{"formula": "gas-phase reaction ZnMeEt → ZnMe + Et", "xc": "a collision-limit estimate on CCSD(T)//PBE0-D3(BJ)", "remark": "not checked against measurements", "log10 of an upper bound on the high-pressure rate constant in s⁻¹ (200 °C)": -14.2, "log10 of an upper bound on the high-pressure rate constant in s⁻¹ (300 °C)": -8.5, "log10 of an upper bound on the high-pressure rate constant in s⁻¹ (400 °C)": -4.5}
{"formula": "diffusion of the interstitial H along the Σ7 (321)[-111] symmetric tilt grain boundary in diamond-cubic Si", "case": "charge 0", "xc": "DD-PBE0", "remark": "not checked against measurements", "migration barrier (along [-111]) [eV]": 0.91, "migration barrier (along [1-45]) [eV]": 0.91, "migration barrier in the easiest direction minus the bulk's [eV]": 0.52, "migration barrier in the easiest direction minus the bulk's, plus the segregation energy [eV]": -0.44}
{"formula": "bare Cu(111)", "case": "surface Cu atom (bonded to 9 Cu, and to C of the adsorbate; 0.1 Å above the adsorbate-free surface's top heavy atom; Cu-Cu 2.52 to 2.56 Å, Cu-adsorbate C 1.84 Å) beside reacted Cr(CO)6 (split into C5CrO5 (on Cu) and CO (on Cu)), coverage 1.14 per nm²", "xc": "RPBE ΔSCF on r²SCAN+rVV10 geometries", "remark": "its lab check passed, but had no case like this; other products may be lower", "core-level Cu 2p3/2 binding energy (from the Fermi level, calibrated to one measured line) [eV]": 933.44, "core-level Cu 2p3/2 binding-energy shift (relative to the substrate's own line) [eV]": 0.63}
{"formula": "α-cristobalite SiO₂(101) surface with 4.9 single silanol groups per nm²", "case": "band of the Si-O stretch of OH bonded to Hf and Si (mixed with the motion of the slab's own bonds; one mode per cell) at the reacting site after the step O-HfCl3* + N2H4 → O-HfCl2(NHNH2)* + HCl (earlier: HfCl4 binds at O-H and loses Cl as HCl), 1.6 nm² cell", "xc": "DFT (PBEsol)", "remark": "the product may have lower forms", "mean length of the stretching bonds [Å]": 1.679}
{"formula": "amorphous InGaZnO4", "case": "O atom (bonded to 2 In and 1 Ga; 1.55 Å from the defect) at interstitial H (charge +1; as a hydroxyl; nearest metals In at 2.5 Å, Ga at 2.5 Å, Zn at 2.5 Å, In at 2.5 Å and In at 3.0 Å)", "xc": "DFT (r2SCAN)", "remark": "such values missed their lab check; a learned potential made the glass", "quadrupole coupling C_Q of ¹⁷O [MHz]": -2.47, "field-gradient asymmetry η": 0.60}
{"formula": "I⁻ production by DEA to gas-phase GeCl₃I with GeCl₃ as the neutral fragment", "xc": "PBE0-D3(BJ)//ωB97X-D3(BJ)", "remark": "not checked against measurements", "thermochemical threshold energy at 0 K [eV]": -0.45}
{"formula": "the reaction Ru(CH3)Cp(CO)2(g) + 6 (CH3)2NNH2(g) → Ru(s) + 6 CH3NCH2(g) + 6 HCN(g) + 2 CO(g) + 10 H2(g)", "xc": "rev-vdW-DF2", "remark": "this method missed its lab check, putting depositions too far uphill", "electronic reaction energy [eV]": 12.51, "reaction free energy with each gas at 1 bar (200 °C) [eV]": -2.20, "reaction free energy with each gas at 1 bar (300 °C) [eV]": -4.65, "reaction free energy with each gas at 1 bar (400 °C) [eV]": -7.12}
{"formula": "gas-phase dissociative ionization e⁻ + Nb(OEt)3 → Nb(OEt)2 + OEt⁺ (rearranged) + 2 e⁻", "xc": "ωB97M-V//ωB97X-D3(BJ)", "remark": "not checked against measurements", "thermochemical threshold energy at 0 K [eV]": 10.47}
{"formula": "gas-phase reaction Hf(NMe2)3(NiPr2) → Hf(NMe2)3 + NiPr2", "xc": "r²SCAN-D4//PBE0-D3(BJ)", "remark": "not checked against measurements", "bond dissociation enthalpy at 298 K [kJ/mol]": 361.9}
{"formula": "CH₄(ads) on NiAl(110) with Al/Ni termination", "xc": "detailed balance with unit sticking on optB88-vdW//rev-vdW-DF2", "remark": "the same calculation in rev-vdW-DF2 missed its lab check on binding energies", "log10 of the desorption rate constant in s⁻¹ (200 °C)": 11.3, "log10 of the desorption rate constant in s⁻¹ (300 °C)": 11.4, "log10 of the desorption rate constant in s⁻¹ (400 °C)": 11.4}
{"formula": "amorphous Ga-Zn oxide (Ga:Zn = 1:1)", "case": "H atom (neighbours Ga at 1.61 Å (which has 3 O), Zn at 1.86 Å (3 O); nearest O at 2.63 and 2.66 Å) at an O vacancy holding one H (charge 0; as H on metal; the missing O was bonded to 2 Ga and 2 Zn; nearest metals Ga at 1.8 Å, Ga at 1.8 Å, Zn at 2.3 Å, Zn at 2.3 Å and Zn at 3.5 Å)", "xc": "LAK on r²SCAN geometries", "remark": "not checked against measurements; a learned potential made the glass; this form is never the stable one in HSE06", "isotropic ¹H hyperfine coupling [MHz]": 82.1, "principal ¹H hyperfine value (smallest in size) [MHz]": 77.7, "principal ¹H hyperfine value (middle in size) [MHz]": 78.9, "principal ¹H hyperfine value (largest in size) [MHz]": 89.8}
{"formula": "gaseous Sn(O2CH)", "case": "name: (formato)tin", "xc": "ωB97M-V without VV10//ωB97X-D3(BJ)", "dipole moment [D]": 0.37}
{"formula": "Cs (single atom) / free-standing pristine 1L 1T-HfSe₂", "xc": "RPBE on r²SCAN+rVV10 geometries", "remark": "not checked against measurements; may not be converged", "barrier to pass through the sheet from where it lands [eV]": 7.08}
{"formula": "(In, Lu)-codoped w-AlN with In on 4.17% and Lu on 4.17% of cation sites", "case": "stress-free, one quasi-random Al44In2Lu2N48 cell", "xc": "DFT (LDA)", "remark": "not checked against measurements", "lattice constant a [Å]": 3.130, "lattice constant c [Å]": 4.992}
{"formula": "gallium arsenide", "sg": "F4̄3m", "case": "three-layer twin on (111), both faces together", "xc": "PBEsol on r²SCAN geometries", "remark": "not checked against measurements", "fault energy [mJ/m²]": 45.4}
{"formula": "3-monolayer-thick MoSe₂ film stacked AbA/BcB/CbC from bottom to top", "case": "sites lettered from the bottom, anions in capitals", "xc": "rev-vdW-DF2 with spin-orbit coupling", "remark": "not checked against measurements", "mean electrostatic potential at layer 2's atoms minus layer 1's (from the bottom) [mV]": -42.7, "mean electrostatic potential at layer 3's atoms minus layer 2's (from the bottom) [mV]": -11.3}
{"formula": "2H-WS2", "sg": "P63/mmc", "case": "C on S's site next to interstitial H, 2H polytype, at the measured lattice, charge -1, atom: S with 3 W at 2.40 Å and 1 C at 2.77 Å, 2.8 Å from the defect", "xc": "DFT (r2SCAN)", "Bader charge of S (ground state) [e]": -0.69, "change in the Bader charge of S (from the perfect crystal) [e]": 0.00}
{"formula": "Mg + Mo system (two neutral atoms in free space)", "case": "lowest electronic state found, classical scattering by the repulsive part of the potential, by centre-of-mass energy", "xc": "scalar-relativistic r²SCAN", "remark": "not checked against measurements", "momentum-transfer cross section (at 100 eV) [Å²]": 3.68, "momentum-transfer cross section (at 300 eV) [Å²]": 2.08, "momentum-transfer cross section (at 1000 eV) [Å²]": 1.00, "momentum-transfer cross section (at 3000 eV) [Å²]": 0.474}
{"formula": "copper dialuminide", "sg": "I4/mcm", "case": "freestanding 1.84 nm (110) film, 17 atomic layers, both faces Al-terminated and cut 1.35 Å above the next Al layer, with 4.9 F atoms/nm² adsorbed in an ordered layer on the top face", "xc": "DFT (r2SCAN)", "height of F above the film's highest atom [Å]": 1.10, "shortest distance from adsorbed F to Al [Å]": 1.85}
{"formula": "a-InGaZnO (In:Ga:Zn = 3:2:1)", "case": "O atom (bonded to 2 In and 2 Zn; to 2 In and 1 Zn without the defect; 2.56 Å from the defect) at interstitial H (charge -1; as H on metal; nearest metals In at 1.9 Å, In at 2.0 Å, Ga at 2.8 Å, Ga at 3.0 Å and In at 3.5 Å)", "xc": "DFT (r2SCAN)", "remark": "not checked against measurements; a learned potential made the glass; the structure isn't a minimum in HSE06; usually not the lowest form at this charge; without the cell's charged background, about 0.2 eV higher per unit of positive charge; with the core hole its sign may differ", "initial-state O 1s binding-energy shift (relative to its element's mean in the defect-free film) [eV]": -0.47, "initial-state O 1s binding-energy shift (relative to the same atom without the defect) [eV]": -0.18}
{"formula": "SiO₂ on polar-face GaN", "case": "N atom (bonded to 4 Ga at 1.90 to 2.01 Å; 5.2 Å from the defect's centre; 0.7 Å into the GaN from the interface at the N face (000-1) of GaN) at an N vacancy (charge -1; 5.9 Å into the GaN from the interface at the N face (000-1) of GaN) in a stack", "xc": "PBEsol ΔSCF on HSE06 geometries", "remark": "atoms' shifts narrowly missed their lab check; one small model of the interface", "core-level N 1s binding-energy shift (relative to the same atom without the defect) [eV]": -0.32, "initial-state part of the N 1s shift (relative to the same atom without the defect) [eV]": -0.31, "final-state (screening) part of the N 1s shift (relative to the same atom without the defect) [eV]": -0.01}
{"formula": "a-InGaZnO (In:Ga:Zn = 1:3:2)", "case": "O atom (bonded to 1 In and 3 Ga; to 3 Ga without the defect; 3.65 Å from the defect) at an O vacancy holding two H (charge 0; as two H on metals; the missing O was bonded to 2 In, 1 Ga and 1 Zn; nearest metals In at 1.6 Å, Ga at 1.8 Å, Zn at 2.7 Å, In at 3.3 Å and Ga at 3.8 Å)", "xc": "DFT (r2SCAN)", "remark": "such values missed their lab check; a learned potential made the glass; the structure isn't a minimum in HSE06; includes a lasting rearrangement of the glass; the sign means little, as η is near 1", "quadrupole coupling C_Q of ¹⁷O [MHz]": 1.92, "field-gradient asymmetry η": 0.99}
{"formula": "4H-silicon carbide", "case": "Mn_Si, 4H polytype, charge 0, spin 3/2, on the hexagonal site of Si, about C3v symmetry, nucleus: Mn with 4 C at 1.96 to 2.00 Å, part of the defect and with the most spin", "xc": "DD-PBE0 on HSE06 geometries", "remark": "may be spin-contaminated", "net spin on the atom (in its Voronoi cell) [electrons]": 3.134}
{"formula": "β-silicon nitride", "case": "Alᵢ, charge +3, no free-carrier scattering, 1e20 defects/cm³", "xc": "HSE06 (partly with r²SCAN force constants) + T-matrix and Boltzmann transport", "remark": "the same calculation in r2SCAN missed its lab check on dopants that give free carriers; the defect's scattering is probably a little low; this method makes the pure crystal's conductivity far too high", "lattice thermal conductivity at 300 K (perpendicular to c) [W/(m K)]": 84.3, "lattice thermal conductivity at 300 K (along c) [W/(m K)]": 174}
{"formula": "the reaction SiCH3* + H* → CH4* + Si* on Ir(111)", "xc": "rev-vdW-DF2", "remark": "not checked against measurements", "reaction energy (each species adsorbed separately) [eV]": 0.88}
{"formula": "gas-phase reaction GeH3(OtBu) → GeH2 + tBuOH", "xc": "ωB97M-V//PBE0-D3(BJ)", "remark": "not checked against measurements", "reaction enthalpy at 298 K [kJ/mol]": 158.7, "Gibbs energy of reaction at 298 K and 1 bar [kJ/mol]": 112, "Gibbs energy of reaction at 500 K and 1 bar [kJ/mol]": 79, "Gibbs energy of reaction at 700 K and 1 bar [kJ/mol]": 47}
{"formula": "a-InGaZnO (In:Ga:Zn = 2:1:1)", "case": "O atom (bonded to 3 In and 1 Zn; 3.62 Å from the defect) at interstitial H (charge -1; as H on metal; nearest metals Ga at 1.6 Å, Zn at 2.4 Å, In at 2.7 Å, In at 3.3 Å and In at 3.3 Å)", "xc": "HSE06 on r²SCAN geometries", "remark": "such values missed their lab check; a learned potential made the glass; usually not the lowest form at this charge", "quadrupole coupling C_Q of ¹⁷O [MHz]": -3.22}
{"formula": "the reaction MoH2Cp2* → MoH2(Cp)* + (Cp)* on Mo/N-terminated β-Mo2N(001)", "xc": "harmonic transition-state theory on rev-vdW-DF2", "remark": "this method missed its lab check on barriers; it probably has a faster way to split", "log10 of the forward rate constant in s⁻¹ (200 °C)": 12.0, "log10 of the forward rate constant in s⁻¹ (300 °C)": 12.2, "log10 of the forward rate constant in s⁻¹ (400 °C)": 12.4, "log10 of the backward rate constant in s⁻¹ (300 °C, per site at unit coverages)": 8.4, "log10 of the reaction probability per collision from the gas (300 °C)": 0.0}
{"formula": "Bi(C₂H₈N₂)(H₂O)₅³⁺ (aq)", "case": "distorted pentagonal bipyramidal, singlet, ligand bound by 2 amine N; ligand, in any protonation state: ethylenediamine", "xc": "ωB97M-V/SMD//B3LYP-D4 with no outer waters", "intrinsic atomic orbital charge on Bi [e]": 1.75, "intrinsic atomic orbital charge on the ethylenediamine ligand [e]": 0.62, "mean intrinsic atomic orbital charge per water ligand [e]": 0.13, "intrinsic atomic orbital charge on the most positive H [e]": 0.438}
{"formula": "C₂H₆(ads) on freestanding ML-MoS₂", "case": "coverage 0.72 per nm², intact", "xc": "r²SCAN+rVV10", "remark": "not checked against measurements", "adsorption energy (negative if bound) [eV]": -0.19}
{"formula": "bare TiN(100) surface", "case": "C atom (bonded to 2 H, C and S) of intact adsorbed HexSH, coverage 0.86 per nm²", "xc": "r²SCAN+rVV10", "bond length C-H [Å]": 1.09, "bond length C-C [Å]": 1.52, "bond length C-S [Å]": 1.83, "height above the adsorbate-free surface's top heavy atom [Å]": 3.2}
{"formula": "gas-phase dissociation P(OMe) → P + OCH3", "xc": "CCSD(T)//ωB97X-D3(BJ)", "remark": "not checked against measurements", "bond dissociation energy at 0 K [eV]": 3.20}